DFT results

Q: What does r²SCAN+U give for K2Mn7Fe4O20(OH)2 (No. 2)?
A: The calculated E_gap is 0.60 eV.

Q: What does DD-r²SCANH give for CaB2O4 (P21)?
A: The calculated E_gap is 10.27 eV.

Q: What does r²SCAN+rVV10 give for Sn2TeO6 (No. 14) (no spin)?
A: The calculated E_gap is 1.93 eV.

Q: What does HSE06 give for Mg3InN3 (No. 10)?
A: The calculated E_gap is 2.07 eV.

Q: What does r²SCAN+rVV10 give for TiRuTeO7 (P-1)?
A: The calculated E_gap is 0.38 eV.

Task: estimate the HSE06 result for antifluorite Mg2Si.
Answer: calculated E_gap 0.56 eV
In the lab, Mg2Si (Fm-3m) shows a band gap of 0.77 eV (antifluorite, 0 K, indirect).

Task: estimate the r²SCAN+rVV10 result for B2TeS2 (P-1).
Answer: calculated E_gap 0.71 eV

Task: estimate the r²SCAN result for YNiSb (No. 216).
Answer: calculated E_gap 0.40 eV